PBEsol run on tetragonal MoWPbSrO8 (space group I-4, no. 82) finished: static dielectric constant = 16
PET-OMat-S (machine-learned potential) run on monoclinic Au2AgPd6Lu3 (space group C2/m, no. 12) finished: GH = 52.04 GPa, Hill-averaged Young's modulus = 137.6 GPa, highest Gamma-point phonon wavenumber of the calculated cell = 165.6 cm⁻¹, formation energy referenced to the P4/mmm phases of LuPd2Ag and LuPd2Au = 0.118 meV atom⁻¹, Voigt-Reuss-Hill Poisson ratio ν_VRH = 0.322, longitudinal sound velocity vl (polycrystalline) = 3.877 km s⁻¹
PBEsol+DMFT run on rhombohedral W2MoHf3N6 (space group R32, no. 155) finished: highest long-lived on-site d-electron moment in the paramagnetic (PM) phase = 0.156 Bohr magnetons, maximum instantaneous local moment of a d shell = 1.691 Bohr magnetons, quasiparticle mass renormalization = 1.043
mBEEF run on hexagonal PtYP (space group P-6m2, no. 187) finished: ΔEf = -1.5 eV per atom